Co2FeSi (Fm-3m), Ru substituting for Co, 1 in 16
functional: PBEsol
a: 5.574 Å
average nearest-neighbor distance at the 8-coordinate dopant site: 2.463 Å
volumetric strain based on volume per atom: 1.291 %

FePt<sub>14</sub>Ti (P4/mmm, No. 123)
functional: r²SCAN
a: 5.518 Å
length of lattice vector c: 7.926 Å

NbS<sub>3</sub>SeW (P2<sub>1</sub>/m, No. 11)
functional: r2SCAN+D3(BJ)
a: 5.702 Å
cell parameter along the b axis: 3.290 Å
length of lattice vector c: 12.41 Å
ρ: 6.445 g/cm³
mean nearest-neighbour (NN) spacing: 2.435 Å
conventional-cell β: 90.44 deg

CdPbO3 (R-3), F substituting for O, 1 in 18
functional: r²SCAN
a: 5.726 Å
length of lattice vector c: 15.05 Å
average nearest-neighbor distance at the 4-coordinate dopant site: 2.428 Å
volumetric strain based on volume per atom: 1.590 %

AsIn<sub>4</sub>N<sub>2</sub>P (R3m, No. 160), sulfur replacing nitrogen (site 2 of 2), site fraction 1/8
functional: r²SCAN
a: 3.936 Å
length of lattice vector c: 38.66 Å
average nearest-neighbor distance at the 4-coordinate dopant site: 2.610 Å
volumetric strain based on volume per atom: 3.648 %

CrMo<sub>3</sub> (P4/mmm, No. 123)
functional: r²SCAN
a: 3.083 Å
length of lattice vector c: 6.159 Å

MgSe<sub>3</sub>TeZn<sub>3</sub> (P3m1, No. 156)
functional: r²SCAN
a: 4.135 Å
length of lattice vector c: 13.55 Å

CrIrNi, (010) slab, with a thickness of about 8 Å, orientation given in the ordered crystal's own axes
functional: PBEsol
a: 4.447 Å
cell parameter along the b axis: 4.451 Å
mean nearest-neighbour (NN) spacing: 2.466 Å
vertical distance between the top and bottom atoms: 6.185 Å

Al<sub>7</sub>NiRu<sub>6</sub> (R-3, No. 148), zinc replacing aluminum (next to 1 Ni and 7 Ru), site fraction 1/14
functional: r²SCAN
a: 11.11 Å
length of lattice vector c: 5.138 Å
average nearest-neighbor distance at the 8-coordinate dopant site: 2.574 Å
volumetric strain based on volume per atom: 0.051 %

Nb2W2S5Se3 (P1), P substituting for Se (site 1 of 3), 1 in 6
functional: r2SCAN+rVV10
a: 3.305 Å
cell parameter along the b axis: 5.729 Å
length of lattice vector c: 12.94 Å
average nearest-neighbor distance at the 3-coordinate dopant site: 2.421 Å
volumetric strain based on volume per atom: -0.265 %

AlGaSc (P-6m2, No. 187)
functional: r²SCAN
a: 4.352 Å
length of lattice vector c: 3.240 Å

Br<sub>4</sub>Cs<sub>2</sub>F<sub>2</sub>Ir (C2/m, No. 12)
functional: r²SCAN
a: 12.82 Å
cell parameter along the b axis: 7.463 Å
length of lattice vector c: 7.512 Å

Bi<sub>2</sub>Ge<sub>3</sub>O<sub>9</sub> (P6<sub>3</sub>/m, No. 176), nickel replacing germanium, site fraction 1/6
functional: HSE06
a: 7.013 Å
length of lattice vector c: 10.01 Å
average nearest-neighbor distance at the 4-coordinate dopant site: 1.782 Å
volumetric strain based on volume per atom: -0.962 %

Ga<sub>4</sub>PtSr<sub>2</sub>Zn<sub>3</sub> (C222, No. 21)
functional: r²SCAN
a: 6.126 Å
cell parameter along the b axis: 6.137 Å
length of lattice vector c: 10.66 Å

InSr<sub>6</sub>Zn (C2/m, No. 12)
functional: r²SCAN
a: 8.182 Å
cell parameter along the b axis: 8.182 Å
length of lattice vector c: 11.20 Å

Ni3AgCu2Sn2 (P-4m2)
functional: r²SCAN
a: 3.927 Å
length of lattice vector c: 7.243 Å